Simulation summary

compound & case & theory & remark & mean silicon-nitrogen bond length to the surface [Å] & mean net Bader charge of the largest adsorbed fragment per molecule [e] & μ$_{cell}$(inhibited) − μ$_{cell}$(uninhibited), positive for the positive end outward [e Å] \\
\hline
amorphous Si3N4 with 4.3 NH2 and 4.3 NH per nm² & full inhibitor layer of dichlorodimethylsilane (bound by SiMe2Cl2 + H* → SiC2H6Cl* + HCl), 1.16 nm² cell, 2.6 molecules per nm² & r2SCAN+rVV10 & one patch of a glass that a learned potential made; the slab has a lower form & 1.71 & 0.79 & -0.47 \\